Within DFT-LDA, InAlO3 [R3c] (remark: doubtful) is found to have a directionally averaged hole effective mass (harmonic mean) of 2.550 m_e.

An isolated sheet of ZrPtS2Se2 (+4.5% uniaxial strain along a shortest lattice vector, other dimensions held) was studied in r²SCAN, where its directionally averaged hole effective mass (harmonic mean) equals 0.635 m_e, its E_strain equals 19.16 meV atom⁻¹ and its in-plane uniaxial stress (+ tensile, − compressive) equals 3.595 N/m.

Within PBE+D3(BJ), MgSnO2 [P4mm] (at 4 GPa) is found to have a directionally averaged hole effective mass (harmonic mean) of 0.835 m_e.

Within GGA-PBE, LaYNb2O8 [C2] (+6.75% shear strain between [100] and [010]) (remark: doubtful) is found to have a directionally averaged hole effective mass (harmonic mean) of 1.819 m_e.

Within GGA-PBEsol, CsRbTiCl6 [F-43m] (remark: doubtful) is found to have a directionally averaged hole effective mass (harmonic mean) of 1.713 m_e.

Within optB88-vdW, Hf2ZrSi3N8 [P1] (+2% biaxial strain in the (010) plane, other dimensions held) is found to have a directionally averaged hole effective mass (harmonic mean) of 1.426 m_e.

Ti5SiN8 [F-43m] was studied in GGA-PBE, where its directionally averaged hole effective mass (harmonic mean) equals 0.619 m_e.

Li2TaNbO6 [Fm-3m] (at 10 GPa) was studied in mBJ (remark: doubtful), where its directionally averaged hole effective mass (harmonic mean) equals 1.797 m_e.

Within GGA-PBEsol, Sr2TiGeO6 [I4/m] (on the lattice of Sr2TiPbO6) (remark: doubtful) is found to have a directionally averaged hole effective mass (harmonic mean) of 1.170 m_e.

TiO2 [Fd-3m] (at 4.5 GPa) was studied in GGA-PBE (remark: doubtful), where its directionally averaged hole effective mass (harmonic mean) equals 1.291 m_e. Experimentally, TiO2 (anatase, I41/amd) at ambient pressure has a hole mass of 0.8 m_e (298 K).

Within DFT-LDA, antifluorite Rb2S [Fm-3m] is found to have a directionally averaged hole effective mass (harmonic mean) of 3.508 m_e.

Within GGA-PBE, HfNiSi [F-43m] is found to have a directionally averaged hole effective mass (harmonic mean) of 0.651 m_e.

Sr3Zr2SnO9 [P4/mmm] was studied in AM05, where its directionally averaged hole effective mass (harmonic mean) equals 1.443 m_e.

Within DFT-LDA, ScGe2SbTe5 [P3m1] (+1.5% biaxial strain in the (0001) plane) is found to have a directionally averaged hole effective mass (harmonic mean) of 0.138 m_e.

zinc-blende CdS (+1.5% biaxial strain in the (111) plane) was studied in TPSS, where its directionally averaged hole effective mass (harmonic mean) equals 0.341 m_e, its E_strain equals 3.347 meV atom⁻¹ and its average in-plane normal stress (+ tensile, − compressive) equals 1.364 GPa. As measured, unstrained CdS (wurtzite, zincblende) has a hole mass of 0.8 m_e (300 K).

AlB3N4 [P-4m2] (+3% biaxial strain in the (110) plane, other dimensions held) was studied in SCAN, where its directionally averaged hole effective mass (harmonic mean) equals 0.729 m_e, its E_strain equals 29.30 meV atom⁻¹ and its average in-plane normal stress (+ tensile, − compressive) equals 21.58 GPa.

monoclinic Li2MnO3 (+1.6% uniaxial strain along [010]) was studied in DFT-LDA (remark: doubtful), where its directionally averaged hole effective mass (harmonic mean) equals 3.033 m_e.

SnSiO4 [P2_1] was studied in GGA-PBEsol, where its directionally averaged hole effective mass (harmonic mean) equals 4.427 m_e.

Bi2Al4O9 [Pbam] (+2% biaxial strain in the (001) plane) was studied in GGA-PBEsol, where its directionally averaged hole effective mass (harmonic mean) equals 2.019 m_e, its E_strain equals 6.222 meV atom⁻¹ and its average in-plane normal stress (+ tensile, − compressive) equals 4.435 GPa.

high-temperature clinoenstatite (MgSiO3) [C2/c] (+2% uniaxial strain along [010], other dimensions held) was studied in GGA-PBEsol, where its directionally averaged hole effective mass (harmonic mean) equals 3.528 m_e, its E_strain equals 1.765 meV atom⁻¹ and its uniaxial stress (+ tensile, − compressive) equals 2.983 GPa.

Cd5S4Se [Cm] (+1% biaxial strain in the (010) plane) was studied in r²SCAN, where its directionally averaged hole effective mass (harmonic mean) equals 0.344 m_e, its E_strain equals 1.192 meV atom⁻¹ and its average in-plane normal stress (+ tensile, − compressive) equals 0.868 GPa.

Within GGA-PBE, GaAlN2 [Cm] (-1.2% biaxial strain in the (100) plane) is found to have a directionally averaged hole effective mass (harmonic mean) of 0.652 m_e, an E_strain of 4.384 meV atom⁻¹ and an average in-plane normal stress (+ tensile, − compressive) of -5.318 GPa.

GeSi3O8 [Pmmm] (at 10 GPa) was studied in DFT-LDA, where its directionally averaged hole effective mass (harmonic mean) equals 1.211 m_e.

InAl5N6 [P3m1] was studied in TPSS, where its directionally averaged hole effective mass (harmonic mean) equals 0.763 m_e.

LuGaAl2O6 [R3] (+2.4% biaxial strain in the (10-10) plane, other dimensions held) was studied in GGA-PBE (remark: doubtful), where its directionally averaged hole effective mass (harmonic mean) equals 3.284 m_e.

WMoS2Se2 [P-6m2] was studied in r²SCAN, where its directionally averaged hole effective mass (harmonic mean) equals 0.713 m_e.

Within r²SCAN, an isolated sheet of InGaSe2 (+1.5% biaxial strain in its plane) is found to have a directionally averaged hole effective mass (harmonic mean) of 2.550 m_e, an E_strain of 4.220 meV atom⁻¹ and an avg. in-plane σ2D (tension > 0) of 1.267 N/m.

Within r²SCAN, Cd2SSe [I2_12_12_1] is found to have a directionally averaged hole effective mass (harmonic mean) of 0.334 m_e.

Within GGA-PBEsol, Cd5ZnS5Se [P2] (+3% uniaxial strain along [001]) is found to have a directionally averaged hole effective mass (harmonic mean) of 0.258 m_e, an E_strain of 2.420 meV atom⁻¹ and a uniaxial stress (+ tensile, − compressive) of 1.164 GPa.

MgGaSe2I [P2/m] was studied in GGA-PBEsol, where its directionally averaged hole effective mass (harmonic mean) equals 0.382 m_e.

Within GGA-PBE, SnGe4Si7 [Cm] (remark: doubtful: the gap is so narrow that the bands may be inverted) is found to have a directionally averaged hole effective mass (harmonic mean) of 0.144 m_e.

ScYO3 [R3c] (-2.25% uniaxial strain along [0001], other dimensions held) was studied in r²SCAN, where its directionally averaged hole effective mass (harmonic mean) equals 1.452 m_e, its E_strain equals 4.385 meV atom⁻¹ and its uniaxial stress (+ tensile, − compressive) equals -4.414 GPa.